Within DFT (r2SCAN), arsenic at the silicon position (As_Si) in LaPdSi in P63/mmc (1 in every 8 substituted) is found to have a lattice parameter a of 4.263 Å, a unit-cell parameter c of 8.604 Å, a ⟨d_NN⟩ (dopant site, 3-fold coordination) of 2.526 Å and a ΔV_atom/V_atom of 0.044 %.
A neutral missing hydrogen atom (v_H) (site 2 of 3) in RbCaH6N3 in C2/c (supercell size: 44 atoms) was studied in DFT-PBEsol (remark: doubtful), where its largest on-site spin moment equals 0.273 μB.
Within PET-OMat-S (machine-learned potential), Ag2TeSeS in Cm is found to have a V/N of 26.5 Å³ per atom.
Within hybrid DFT (HSE06), Rh4Ni3Ge(1 0 0) in I4/mmm (7.6 Å slab) is found to have a net magnetization of 0.68 μB/atom.
Within hybrid DFT (HSE06), germanium at the indium position (Ge_In) in HfAuIn in P-6m2 (1 in every 12 substituted) (remark: doubtful) is found to have a mean density of states in a window of roughly ±0.4 eV centred on E_F of 0.342 states/eV per atom.
Within PET-MAD-S 1.6 (machine-learned potential), neutral antisite aluminum on the tantalum sublattice (Al_Ta) in TaAl2C2 in P63/mmc (40-atom supercell, referenced to the pure elements) is found to have a formation energy E_f of 0.29 eV.
HfZr4PtS12 in C2/m was studied in HSE06+D3(BJ) (remark: doubtful: it includes the strain energy of another functional's geometry), where its mixing energy relative to Zr2PtS6 and HfZr2S6 in the P-31m structure equals 4.178 meV atom⁻¹.
Within WC, CaMgLa2(1 1 0) in P4/mmm (5.7 Å slab) is found to have a work function Φ of 2.19 eV.